Simulation summary

DFT (r2SCAN) predicts that AlFeRu₂ (space group Fm3̄m) (-1.6% biaxial strain in the (110) plane) (remark: not the ground state) has an avg. in-plane stress (+ = tension) of -8.352 GPa.
SevenNet-l3i5 (machine-learned potential) gives Na₂SSe₃Ta₂ (space group P3m1) a volume of 20.2 Å3/atom.
DFT (PBEsol) predicts that AgGdMg₂ (space group I4/mmm) has a speed of sound (shear waves, polycrystal) of 1.869 km/s and a θ_D from the mean sound velocity of 224.6 K.
BEEF-vdW gives BiLiO₆Sc₂ (space group R3) (-2.25% biaxial strain in the (0001) plane) a volume of 12.1 Å3/atom.
DFT (r2SCAN) gives CuPt₇ (space group Fm3̄m) (+1% uniaxial strain along [111]) a near-Fermi-level density of states (DOS, window half-width ≈ 0.2 eV) of 1.184 states/eV per atom, an energy difference ΔE with respect to the unstrained lattice of 1.123 meV atom⁻¹ and a uniaxial stress (tension positive) of 2.478 GPa.
DFT (PBEsol) gives CrSn2O6 (space group P42/mnm) (-2.4% uniaxial strain along [110], other dimensions held) a theoretical band-gap energy of 0.00 eV.
MACE-MPA-0 (machine-learned potential) gives S₃Se₅Sn₃Zr (space group P3m1) (remark: doubtful: it includes the strain energy of another functional's geometry) a formation enthalpy of -0.62 eV/atom.
PBEsol+SOC predicts that A15 molybdenum has a theoretical band-gap energy of 0.00 eV. Experiment gives Mo (Im-3m) a band gap of 0 eV (a metal, no gap).
BEEF-vdW predicts that Br₄GeLi₂ (space group I4/mmm) has a CBM effective mass of 0.25 mₑ.
DFT (r2SCAN) gives LiO₆RuY₂ (space group C2/m) (at 5 GPa) a maximum atom-resolved spin moment of 2.047 μ_B.
hybrid DFT (HSE06) predicts that Ag₂BaSe₄Sn (space group I4̄2m) has a theoretical direct band gap of 1.641 eV.
MS0 gives CoNi₇Si₂ (space group I4/mmm) (remark: not the ground state; doubtful) a near-Fermi-level density of states (DOS, window half-width ≈ 0.2 eV) of 0.605 states/eV per atom and a spin polarisation near the Fermi level of -42.33 %.